Formula, Symmetry, System, Functional, Remark, Surface energy [J/m^2], measured
Ba₃Ca, "P-6m2, No. 187", "(11-20) facet, 8.4 Å thick", vdW-DF3-opt2, doubtful: it includes the strain energy of another functional's geometry, 0.4, -
LaCuO₃, "Ama2, No. 40", "(010) facet, 19.0 Å thick", MACE-MPA-0 (machine-learned potential), -, 1.0, -
SrMgCu₂Ga₂, "P-3m1, No. 164", "(11-20) facet, 8.5 Å thick", DFT-PBEsol, -, 1.0, -
hexagonal close-packed titanium, -, "(10-11) facet, 19.8 Å thick", DFT-r2SCAN, -, 2.1, Ti (P63/mmc): mean surface energy 1.7 J/m²
Sc₂SbTe, "P4/mmm, No. 123", "(110) facet, 14.5 Å thick", DFT (LDA), doubtful: it includes the strain energy of another functional's geometry, 0.6, -
Ti₃Ir, "Fm-3m, No. 225", "(110) facet, 11.0 Å thick", rMS-RPBEl, doubtful: it includes the strain energy of another functional's geometry, 2.1, -
Cs2CeCl6, P-3m1, "(0001) surface, 6.0 Å film", DFT-PBEsol, -, 0.1, -
MnCo₂, "Cmcm, No. 63", "(010) facet, 12.7 Å thick", mBEEF, doubtful: it includes the strain energy of another functional's geometry, 2.0, -